Simulation summary

We ran HSE06 on monoclinic disilver carbonate (shear strain of +0.75% between the [001] and [010] directions) (remark: without LO-TO splitting) and found that its top optical phonon is 1560 cm⁻¹.
We ran rVV10 on MnSeF (P3m1) (remark: without LO-TO splitting) and found that its top optical phonon is 294 cm⁻¹.
When GaAl4PAs4 (Imm2) (at 1.5 GPa) is calculated with PBEsol (remark: without LO-TO splitting), the top optical phonon is 434 cm⁻¹.
We ran r2SCAN on Ge9C (R3m) (uniaxial strain ε = +0.8% along [0001]) (remark: without LO-TO splitting) and found that its top optical phonon is 629 cm⁻¹.
We ran PBEsol on CaH4O2Br2 (C2/m) (remark: without LO-TO splitting) and found that its top optical phonon is 3416 cm⁻¹.
When FeAgO4 (I-4) is calculated with MACE-MPA-0 (machine-learned potential) (remark: without LO-TO splitting), the top optical phonon is 694 cm⁻¹.
When GdLiO2 (R-3m) is calculated with PBEsol (remark: without LO-TO splitting), the top optical phonon is 777 cm⁻¹.
We ran PBEsol on TiZnGe (P-6m2) (remark: without LO-TO splitting) and found that its top optical phonon is 248 cm⁻¹.